Simulation summary

r2SCAN+rVV10 run on KNa2(BF4)3 (C222, No. 21) finished: net magnetization = 0.00 μB per atom
r²SCAN run on Hg6In4Ga (P4/mmm, No. 123) finished: net magnetization = 0.00 μB per atom
r2SCAN+rVV10 run on Sn3SeI2Br2 (P-3m1) finished: net magnetization = 0.00 μB per atom
r²SCAN run on CaMgSn (Pnma, No. 62) finished: net magnetization = 0.00 μB per atom
r2SCAN+rVV10 run on La2ThIn (P4/mmm) finished: net magnetization = 0.00 μB per atom
HSE run on Sr2AuSb (Fm-3m, No. 225) finished: net magnetization = 0.00 μB per atom
r2SCAN+rVV10 run on empressite (AgTe) finished: net magnetization = 0.00 μB per atom
r²SCAN run on Ti2W5Co (P4/mmm, No. 123) (remark: the magnetic order is undecided) finished: net magnetization = 0.00 μB per atom